- GaY3O6 in Cmc21, orthorhombic, V_{O}^0: HSE06 change of the net moment by a vacancy 0.00 μB
- BeCdTe2 in I-42d, tetragonal: r2SCAN+rVV10 volume 28 Å³/atom